Computed values

With DFT-PBEsol, we obtain for Ta3AlC2 MAX phase (remark: not checked against measurements) an e-ph coupling constant of 0.0797, a λ_tr (∥ a) of 0.0773, a transport EPC constant λ_tr (c axis) of 0.0793 and an ω_log of 23.5 meV.
With RPBE, we obtain for MgPd5P [P4/mmm] (remark: not checked against measurements) an e-ph coupling constant of 0.174, a λ_tr (∥ a) of 0.177, a transport EPC constant λ_tr (c axis) of 0.171 and an ω_log of 15.3 meV.
With r²SCAN + SOC, we obtain for YNi4B [P6/mmm] (remark: not checked against measurements) an e-ph coupling constant of 0.230, a λ_tr (∥ a) of 0.219, a transport EPC constant λ_tr (c axis) of 0.224 and an ω_log of 19.3 meV.
Calculations on anti-NiAs-type RhB with DFT-r2SCAN (remark: not checked against measurements) yield an e-ph coupling constant of 0.161, a λ_tr (∥ a) of 0.180, a transport EPC constant λ_tr (c axis) of 0.155 and an ω_log of 24.4 meV.
With RPBE, we obtain for C49 HfSi2 (remark: not checked against measurements) an e-ph coupling constant of 0.261, a λ_tr (∥ a) of 0.261, a transport electron-phonon coupling constant λ_tr along b of 0.261, a transport EPC constant λ_tr (c axis) of 0.254 and an ω_log of 22.4 meV.
With DFT-PBEsol, we obtain for LaOs2Si2 [I4/mmm] (remark: not checked against measurements) an e-ph coupling constant of 0.287, a λ_tr (∥ a) of 0.298, a transport EPC constant λ_tr (c axis) of 0.304 and an ω_log of 16.9 meV.
Calculations on C11b MoSi2 with RPBE (remark: not checked against measurements) yield an e-ph coupling constant of 0.0957, a λ_tr (∥ a) of 0.0912, a transport EPC constant λ_tr (c axis) of 0.0914 and an ω_log of 29.4 meV.
With DFT-r2SCAN, we obtain for LiRhAl2 [Fm-3m] (remark: not checked against measurements) an e-ph coupling constant of 0.409, a transport EPC constant λ_tr of 0.428 and an ω_log of 19.9 meV.
Calculations on NbRh3 [P6_3/mmc] with DFT-PBEsol (remark: not checked against measurements) yield an e-ph coupling constant of 0.267, a λ_tr (∥ a) of 0.257, a transport EPC constant λ_tr (c axis) of 0.268 and an ω_log of 21.8 meV.
With DFT-r2SCAN, we obtain for A15 Mo3Ge [Pm-3n] (remark: not checked against measurements) an e-ph coupling constant of 0.487, a transport EPC constant λ_tr of 0.470 and an ω_log of 22.6 meV. As measured, it has an electron–phonon coupling constant of 0.46 (A15, by McMillan's formula, disordered sample, residual resistivity about 45 uohm cm, mu*=0.1).
Calculations on LuPdIn [P-62m] with DFT-r2SCAN (remark: not checked against measurements; the phonons aren't converged) yield an e-ph coupling constant of 0.589, a λ_tr (∥ a) of 0.557, a transport EPC constant λ_tr (c axis) of 0.729 and an ω_log of 8.90 meV.
With DFT-PBEsol, we obtain for LiPd [P-6m2] (remark: not checked against measurements) an e-ph coupling constant of 0.143, a λ_tr (∥ a) of 0.150, a transport EPC constant λ_tr (c axis) of 0.110 and an ω_log of 16.7 meV.
With DFT-PBEsol, we obtain for Cu3Sn [P6_3/mmc] (remark: not checked against measurements) an e-ph coupling constant of 0.293, a λ_tr (∥ a) of 0.339, a transport EPC constant λ_tr (c axis) of 0.287 and an ω_log of 11.3 meV.
With DFT-r2SCAN, we obtain for TiNi2Cu [Pmmn] (with the a axis shorter than b) (remark: not checked against measurements) an e-ph coupling constant of 0.229, a λ_tr (∥ a) of 0.218, a transport electron-phonon coupling constant λ_tr along b of 0.226, a transport EPC constant λ_tr (c axis) of 0.244 and an ω_log of 20.9 meV.
With RPBE, we obtain for alpha-Ti [P6_3/mmc] (remark: not checked against measurements; the lattice has imaginary phonons at 295 K in one or more functionals) an e-ph coupling constant of 0.501, a λ_tr (∥ a) of 0.543, a transport EPC constant λ_tr (c axis) of 0.590 and an ω_log of 17.0 meV. Measurements on Ti (P63/mmc) find an electron–phonon coupling constant of 0.38 (empirical, from tunnelling, Tc and specific heat).
With DFT-PBEsol, we obtain for Al8Mo3 [C2/m] (remark: not checked against measurements; it has a gap in HSE06, so may be no metal) an e-ph coupling constant of 0.0680, a xx component of the transport electron-phonon coupling constant λ_tr (along a) of 0.0604, a λ_tr along b (yy) of 0.0571, a zz component of the transport electron-phonon coupling constant λ_tr of 0.0601 and an ω_log of 28.2 meV.
Calculations on D022 Al3Ti (TiAl3 prototype, Pearson symbol tI8) with DFT-PBEsol (remark: not checked against measurements) yield an e-ph coupling constant of 0.162, a λ_tr (∥ a) of 0.180, a transport EPC constant λ_tr (c axis) of 0.160 and an ω_log of 30.0 meV.
Calculations on CsCl-type MgRh [Pm-3m] with RPBE (remark: not checked against measurements) yield an e-ph coupling constant of 0.179, a transport EPC constant λ_tr of 0.192 and an ω_log of 13.4 meV.
With DFT-r2SCAN, we obtain for ScNi2Ga [Fm-3m] (remark: not checked against measurements; the phonons aren't converged) an e-ph coupling constant of 0.496, a transport EPC constant λ_tr of 0.588 and an ω_log of 11.0 meV.
With DFT-PBEsol, we obtain for Heusler Ni2ZnGe (remark: not checked against measurements) an e-ph coupling constant of 0.650, a transport EPC constant λ_tr of 0.816 and an ω_log of 9.51 meV.
Calculations on cubic ZrN with RPBE (remark: not checked against measurements; the phonons aren't converged) yield an e-ph coupling constant of 0.775, a transport EPC constant λ_tr of 1.03 and an ω_log of 28.8 meV. When it is measured, the electron–phonon coupling constant is 0.67.
With r²SCAN + SOC, we obtain for L12-ordered CuAu3 (remark: not checked against measurements) an e-ph coupling constant of 0.244, a transport EPC constant λ_tr of 0.256 and an ω_log of 8.30 meV.
With DFT-r2SCAN, we obtain for YNi2Ge2 [I4/mmm] (remark: not checked against measurements) an e-ph coupling constant of 0.449, a λ_tr (∥ a) of 0.542, a transport EPC constant λ_tr (c axis) of 0.419 and an ω_log of 12.8 meV.
With r²SCAN + SOC, we obtain for MgAu2Ga [P6_3/mmc] (remark: not checked against measurements) an e-ph coupling constant of 0.306, a λ_tr (∥ a) of 0.316, a transport EPC constant λ_tr (c axis) of 0.307 and an ω_log of 10.5 meV.
With DFT-r2SCAN, we obtain for L12 TaRh3 (remark: not checked against measurements) an e-ph coupling constant of 0.237, a transport EPC constant λ_tr of 0.239 and an ω_log of 20.8 meV.
Calculations on rocksalt TiN with DFT-PBEsol (remark: not checked against measurements) yield an e-ph coupling constant of 0.666, a transport EPC constant λ_tr of 0.916 and an ω_log of 35.9 meV.
With r²SCAN + SOC, we obtain for ordered PtCd0.5Zn0.5 [P4/mmm] (remark: not checked against measurements) an e-ph coupling constant of 0.155, a λ_tr (∥ a) of 0.159, a transport EPC constant λ_tr (c axis) of 0.160 and an ω_log of 11.1 meV.
Calculations on fluorite-type PtGa2 [Fm-3m] with RPBE (remark: not checked against measurements) yield an e-ph coupling constant of 0.754, a transport EPC constant λ_tr of 0.728 and an ω_log of 8.43 meV.
With r²SCAN + SOC, we obtain for full-Heusler ScNi2In (remark: not checked against measurements) an e-ph coupling constant of 0.340, a transport EPC constant λ_tr of 0.382 and an ω_log of 13.0 meV.
With r²SCAN + SOC, we obtain for tetragonal YC2 (remark: not checked against measurements) an e-ph coupling constant of 0.571, a λ_tr (∥ a) of 0.735, a transport EPC constant λ_tr (c axis) of 0.622 and an ω_log of 24.7 meV.
Calculations on NiAs-type CuSn with RPBE (remark: not checked against measurements) yield an e-ph coupling constant of 0.392, a λ_tr (∥ a) of 0.379, a transport EPC constant λ_tr (c axis) of 0.409 and an ω_log of 9.84 meV.
With r²SCAN + SOC, we obtain for Ta3B2 [P4/mbm] (remark: not checked against measurements) an e-ph coupling constant of 0.202, a λ_tr (∥ a) of 0.211, a transport EPC constant λ_tr (c axis) of 0.204 and an ω_log of 26.7 meV.